Computed values

Ge_i diffusion in zincblende gallium monophosphide (doubly positive) was studied in HSE06, where its three-dimensional diffusion barrier equals 1.34 eV.

Within r2SCAN, diffusion of the Li_Zn-V_Zn complex in zincblende zinc telluride in F-43m (triply negative) (remark: The guest and the vacancy have formal charges of one sign, so they may repel, and be kept together only by the definition) is found to have a three-dimensional migration energy of 1.20 eV and an energy at the top of the highest solute-atom jump of 0.43 eV.

Within HSE06, Cl_i diffusion in bixbyite scandium sesquioxide in Ia-3 (singly negative) (remark: In r2SCAN a form with the displaced host atom further from the guest, or the host further rearranged, lies up to 0.6 eV below the lowest compact form) is found to have a three-dimensional migration energy of 1.81 eV.

Within CCSD(T) embedded in RPA+, Si migration by the vacancy mechanism in InP (zinc-blende, on In's site, paired with a vacancy of In, charge -2) (remark: The region's orbitals weren't clearly set apart from the rest in both structures, so the two regions may not be alike; this method missed its lab check) is found to have a three-dimensional diffusion barrier of 2.95 eV.

C migration by the vacancy mechanism in Zr3CoC in Cmcm (path: the easiest) was studied in r2SCAN on a learned potential's paths, where its E_mig equals 2.47 eV.

N migration by the interstitial mechanism in SrTiO3 in I4/mcm (tetragonal, charge -1) was studied in HSE06, where its three-dimensional migration energy equals 1.33 eV.

Within HSE06, Au_i diffusion in rutile tin(IV) oxide in P42/mnm (triply positive) is found to have a ΔE_m ([0 0 1] direction) of 0.93 eV.

Zr migration by the vacancy mechanism in GaAs (zinc-blende, on Ga's site, paired with a vacancy of Ga, charge -2) was studied in RPA+ on r2SCAN's orbitals (remark: this method missed its lab check), where its three-dimensional diffusion barrier equals 2.13 eV.

Within RPA+ on HSE06's orbitals, Ni_i diffusion in polar orthorhombic hafnium(IV) oxide (net charge 0) (remark: this method missed its lab check) is found to have a barrier height for migration in the [0 0 1] direction of 1.00 eV.

In_i diffusion in ordered InSb0.5As0.5 in P-4m2 (path: the easiest) was studied in r2SCAN+rVV10 on a learned potential's paths, where its E_mig equals 0.83 eV.

Within r2SCAN, Au_i diffusion in rocksalt magnesium monoxide in Fm-3m (singly negative) is found to have a three-dimensional migration energy of 0.95 eV.

Within r2SCAN, Ge migration by the interstitial mechanism in BN in P63/mmc (hexagonal, charge 0, unpaired electrons: 2) is found to have a 2D migration barrier in the (0 0 1) plane of 0.05 eV.

Within HSE06, Pt_i diffusion in 4H-carborundum (net charge 0) (remark: this method missed its lab check) is found to have a migration energy barrier E_m within the (0 0 1) plane of 0.85 eV.

Within r2SCAN, S_i diffusion in β-gallium sesquioxide in C2/m (doubly positive) is found to have a ΔE_m ([0 1 0] direction) of 0.85 eV, an upper-bound estimate of the (0 0 1) in-plane migration energy barrier of 2.06 eV and an upper bound for the barrier height of long-range 3-D migration of 2.09 eV.

Within HSE06, B_i diffusion in hexagonal lanthanum sesquioxide (singly negative, unpaired electrons: 2) (remark: If the spin changes on the way, to 0 unpaired electrons, the barrier in r2SCAN could be as low as 1.32 eV; If the spin changes on the way, to 0 unpaired electrons, the barrier in HSE06 could be as low as 1.39 eV; this method missed its lab check) is found to have a migration energy barrier E_m within the (0 0 1) plane of 1.94 eV.

Within r2SCAN+U on a learned potential's paths, Mn_i diffusion in manganese(II) metasilicate (MnSiO3) in P21/c (ion charge: 2, path: the easiest) is found to have an E_mig of 1.68 eV.

Within RPA+ on HSE06's orbitals, K migration by the interstitial mechanism in AlAs (zinc-blende, charge +1) is found to have a three-dimensional diffusion barrier of 1.30 eV.

V_Sr migration in distrontium copper trioxide (Sr2CuO3) in Immm (ion charge: 2, path: the easiest) was studied in r2SCAN on a learned potential's paths, where its E_mig equals 1.42 eV.

Diffusion of the Sn_Si-V_Si complex in diamond-cubic elemental silicon (singly negative, unpaired electrons: 1) was studied in HSE06 (remark: this method missed its lab check), where its three-dimensional diffusion barrier equals 1.54 eV.

Cu_i diffusion in CuZrTiSe4 in Imma (path: the easiest) was studied in r2SCAN on a learned potential's paths, where its E_mig equals 0.20 eV.

F_i diffusion in rhombohedral lanthanum aluminium oxide (singly positive) was studied in RPA+ on HSE06's orbitals (remark: r2SCAN's barrier changed by +0.34 eV from the smaller supercell to the larger, so it may not be converged in the cell's size; At the highest saddle the closed shell isn't the lowest electronic state; r2SCAN's value in the smaller cell, where this and the later corrections are taken, differs from the larger cell's by 0.42 eV; In earlier runs, with structures that HSE06 relaxed itself, its barrier was 2.61 eV, so r2SCAN's may not suit this or the later methods; The program warned of gap_may_close; this method missed its lab check), where its migration energy barrier E_m within the (0 0 1) plane equals 2.72 eV.

Ba migration by the interstitial mechanism in BaSi4O9 in P-6c2 (charge: 2, path: the easiest) was studied in HSE06 on a learned potential's paths, where its E_mig equals 3.56 eV.

V_Sr migration in strontium tin oxide (SrSnO3) in Imma (ion charge: 2, path: the easiest) was studied in r2SCAN on a learned potential's paths, where its E_mig equals 3.46 eV.

Diffusion of the S_O-V_O complex in monoclinic zirconium(IV) oxide (net charge 0) was studied in r2SCAN (remark: In HSE06, in the smaller cell, the end of a hop relaxed to below the form that HSE06's barrier counts from, so that barrier may be too low by about 0.1 eV; this method missed its lab check), where its barrier height for migration in the [0 1 0] direction equals 2.50 eV.

Within r2SCAN, Cu_i diffusion in zircon-type hafnium(IV) silicate (doubly positive, unpaired electrons: 1) (remark: this method missed its lab check) is found to have a barrier height for migration in the [0 0 1] direction of 0.33 eV.

Fe_i diffusion in θ-aluminum(III) oxide (singly positive, unpaired electrons: 3) was studied in r2SCAN (remark: this method missed its lab check), where its barrier height for migration in the [0 1 0] direction equals 0.24 eV.

Within HSE06, Fe_i diffusion in wurtzite beryllium monoxide (net charge 0, unpaired electrons: 2) (remark: this method missed its lab check) is found to have a migration energy barrier E_m within the (0 0 1) plane of 0.65 eV.

Within r2SCAN on a learned potential's paths, V_S migration in BiGa2S4 in P4/nnc (ion charge: -2, path: the easiest) is found to have an E_mig of 0.97 eV.

Within r2SCAN+rVV10 on a learned potential's paths, Mg migration by the vacancy mechanism in MgCdTe2 in Pmc21 (charge: 2, path: the easiest) is found to have an E_mig of 0.85 eV.

V_Te migration in rhombohedral diantimony tritelluride (ion charge: -2, path: the easiest) was studied in r2SCAN+rVV10 on a learned potential's paths, where its E_mig equals 0.80 eV.

Cu migration by the vacancy mechanism in W in Im-3m (bcc, on W's site, paired with a vacancy of W) was studied in r2SCAN, where its three-dimensional migration energy equals 1.94 eV, its energy at the top of the highest solute-atom jump equals 0.57 eV, its diffusion activation energy equals 5.36 eV, its monovacancy formation energy equals 3.67 eV and its E_b(sol–vac) (attraction positive) equals 0.25 eV.

V_Sr migration in double perovskite strontium aluminum niobate (ion charge: 2, path: the easiest) was studied in HSE06 on a learned potential's paths, where its E_mig equals 4.12 eV.